Simulation summary

* CdLaLiSb2 [No. 47]: r2SCAN electronic density of states near the Fermi level (within about 0.4 eV) 0.354 states/eV per atom
* AgNaCl2 [No. 123], superlattice, 1/1 stacking: MACE-MPA-0 (machine-learned potential) K_0 31 GPa
* TiAg4Se4 [No. 121]: LDA volume 23 A^3/atom
* NiPdMnFe [No. 47]: LAK (remark: doubtful: it includes the strain energy of another functional's geometry) ΔH_f -0.1 eV atom⁻¹
* HgPbTe2, two-dimensional (2D) nanosheet, 2L, θ = 0°, Te-over-hollow registry: MACE-MPA-0+D3(BJ) (machine-learned potential) bilayer binding energy 0.407 J m⁻²
* cubic perovskite AgMgF3 [No. 221]: PBEsol (remark: doubtful) hole eff. mass (directional harmonic avg.) 2.916 m₀
* SnSi2GeO8 [No. 115], superlattice, 1/1 stacking: HSE06@PBE computed bandgap 5.3 eV
* ScLiSeS [No. 187], superlattice, 3/3 stacking: PET-MAD-S 1.6 (machine-learned potential) volume 22 A^3/atom
* Zn4TeSeS2 [No. 8], superlattice, 1/1 stacking: r2SCAN mean Se–neighbor distance (4 nearest neighbors) 2.463 angstrom, mean Te–neighbor distance (4 nearest neighbors) 2.574 angstrom
* GeBi2SeTe3, two-dimensional (2D) nanosheet: HSE06 (remark: doubtful) ionization potential (IP) 4.8 eV
* Ga3Al3P2As4 [No. 115], superlattice, 1/1 stacking: GW (G0W0 from PBEsol) computed bandgap 1.8 eV
* ZnCdSeS [No. 115], superlattice, 4/4 stacking: PBE effective mass of electrons 0.10 m₀